First-principles data

formula  symmetry  system  theory  remark  result
AlMnV₄  #123  Nb_V (next to 4 Al, 1 Mn and 9 V), 1 of 16 replaced  vdW-DF-cx  doubtful: it includes the strain energy of another functional's geometry  substitution energy 0.30 eV
calcium hydride fluoride (CaHF)  #26  -  PBEsol  -  mixing energy relative to CaF₂ and CaH₂ in the Pnma structure 26.98 meV atom⁻¹